When silver aluminum disulfide (#40) is calculated with r2SCAN (remark: doubtful: it includes the strain energy of another functional's geometry), the configurational energy (I-42d ordering taken as zero) is 108.5 meV/atom.

We ran LDA on InSbSe2 (#123) and found that its atomic volume is 25 A^3/atom.

We ran PBEsol on RbPrSe2 (#166) (remark: doubtful: the run may have ended in a false, metastable or unconverged electronic or spin state) and found that its calculated band gap E_g is 0.0 eV.

When Rb2LiCrH6 (P-3m1) is calculated with PBEsol, the isotropic aggregate V_P is 3.394 km/s, the aggregate shear-wave velocity V_S is 1.944 km/s and the Debye temperature (elastic) is 261.7 K.

When TaNb3W2Mo6 (#71) is calculated with LDA (remark: doubtful: it includes the strain energy of another functional's geometry), the heat of formation is -0.1 eV atom⁻¹.

We ran r2SCAN on RuVCoGa (#216) and found that its mean density of states in a window of roughly ±0.2 eV centred on E_F is 0.583 states/eV per atom, its average electron speed at the Fermi level is 2.431 10⁵ m/s, its near-E_F spin polarization is 91.82 % and its highest spin magnetic moment among all atomic sites is 1.151 μB.

We ran HSE06 on PtPd2Tl (#123) and found that its calculated band gap E_g is 0.0 eV.

When barium hexafluoroiridate(IV) (#166) is calculated with SevenNet-0 (machine-learned potential), the second-order elastic constant C44 is 13.37 GPa, the Poisson's ratio (Hill) is 0.382, the isotropic aggregate V_P is 3.254 km/s, the aggregate shear-wave velocity V_S is 1.420 km/s and the Debye temperature (elastic) is 191.1 K.

When niobium subcarbide (#164) (under biaxial strain of +0.75% in the (10-10) plane) is calculated with TM, the mean density of states in a window of roughly ±0.2 eV centred on E_F is 0.402 states/eV per atom, the average electron speed at the Fermi level is 3.195 10⁵ m/s, the strain energy per atom is 1.634 meV/atom and the average in-plane stress (σ_xx + σ_yy)/2 (tensile > 0) is 2.582 GPa.

When Li2CaPbCl6 (#146) (-3% uniaxial strain parallel to [0001]) is calculated with r2SCAN-L (remark: doubtful), the m_h* (harmonic average over directions) is 2.854 m₀.

When Bi3AlO6 (#146) (at 9 GPa) is calculated with B3LYP, the calculated E_g^dir is 3.376 eV.

We ran r2SCAN on K2BaIrO5 (#71) (at 8 GPa) and found that its maximum distance from Ir to its first-shell neighbors is 1.932 Å and its relative volume change is -7.994 %.

We ran WC on CaIn3 (#221) (remark: doubtful) and found that its mean density of states in a window of roughly ±0.2 eV centred on E_F is 0.473 states/eV per atom and its average electron speed at the Fermi level is 8.354 10⁵ m/s.

We ran HSE06 on NaRuBiSbO6 (R3) (-1.2% biaxial strain in the (0001) plane) and found that its net spin moment is 0.1 Bohr magnetons per atom.

When LaNiGa3 (#107) (uniaxially strained by +1.5% along [001], zero transverse strain) is calculated with r2SCAN, the avg. NN distance r_NN is 2.552 Å, the min. Ga–1NN distance is 2.385 Å and the maximum distance from Ga to its first-shell neighbors is 2.412 Å.

We ran PBEsol on PbInAsSe (#160) and found that its minimum optical phonon frequency ω_min at the Γ point (imaginary modes negative) is 14.86 cm^-1.

We ran PBEsol+DMFT on Ta2VO6 (#136) (under biaxial strain of +2% in the (100) plane) (remark: not the ground state) and found that its highest long-lived on-site d-electron moment in the paramagnetic (PM) phase is 2.915 μB and its maximum equal-time d-shell moment is 3.010 μB.

When U2RuGa8 (#123) is calculated with r2SCAN (remark: not the ground state; doubtful), the highest spin magnetic moment among all atomic sites is 2.278 μB.

When Ti2Rh2ZnGa (C2/m) is calculated with r2SCAN, the average nearest-neighbor distance at the 12-coordinate Ga site is 2.763 Å.

We ran HSE06 on Rb2KAs (P63/mmc) (-0.5% biaxial strain in the (0001) plane) and found that its calculated band gap E_g is 0.5 eV.

We ran PBEsol on FePd8 (I4/mmm) (no spin) and found that its atomic volume is 14 A^3/atom.

We ran PET-MAD-S 1.6 (machine-learned potential) on rhombohedral BiAlO3 (#161) (+1.2% uniaxial strain parallel to [11-20]) and found that its strain energy per atom is 0.921 meV/atom and its axial stress under uniaxial loading (tensile positive) is 2.445 GPa.

When Sc3In2Al2N7 (#160) is calculated with HSE06, the calculated band gap E_g is 2.0 eV.

We ran PBEsol on Cr2Co3Cu (#123) and found that its cell parameter a is 2.466 Å, its lattice constant c is 10.39 Å, its ρ is 9.050 g cm⁻³ and its avg. NN distance r_NN is 2.425 Å.

When Ga2SiGeO6 (P31m) (at 3 GPa) is calculated with HSE06, the cell parameter a is 4.882 Å, the lattice constant c is 5.703 Å, the ρ is 4.742 g cm⁻³, the avg. NN distance r_NN is 1.759 Å, the min. O–1NN distance is 1.639 Å and the maximum distance from O to its first-shell neighbors is 1.935 Å.

We ran MACE-MPA-0 (machine-learned potential) on Sc4IrCo (#123) and found that its minimum optical phonon frequency ω_min at the Γ point (imaginary modes negative) is 51.93 cm^-1.

When Hf3Ga3Al2 (#47) (in the Ti3Ga3Al2 lattice) is calculated with r2SCAN+SOC, the mean density of states in a window of roughly ±0.2 eV centred on E_F is 0.379 states/eV per atom.

When CuInSiTe4 (I-4) is calculated with r2SCAN, the m_h* (harmonic average over directions) is 0.281 m₀, the arithmetic mean of the Voigt and Reuss shear moduli is 17.56 GPa, the modulus of elasticity (Hill average) is 44.48 GPa, the second-order elastic constant C11 is 49.49 GPa and the second-order elastic constant C12 is 16.59 GPa.

We ran BEEF-vdW on Sn7C2Si5 (R3m) (remark: doubtful: it includes the strain energy of another functional's geometry) and found that its heat of formation is 0.5 eV atom⁻¹.

We ran PBEsol on TiCuAgF8 (#156) (at 16 GPa) (remark: doubtful) and found that its mean density of states in a window of roughly ±0.4 eV centred on E_F is 0.538 states/eV per atom and its highest spin magnetic moment among all atomic sites is 0.153 μB.

When Ga2Al6N4Sb3As (Cm) (+4.5% uniaxial strain along [010]) is calculated with PBEsol, the mean density of states in a window of roughly ±0.4 eV centred on E_F is 0.224 states/eV per atom, the strain energy per atom is 9.188 meV/atom and the axial stress under uniaxial loading (tensile positive) is 3.679 GPa.

We ran PBEsol on RbUF6 (#148) (remark: without LO-TO splitting) and found that its highest phonon wavenumber at q = 0 (without LO–TO splitting) is 593 cm^-1.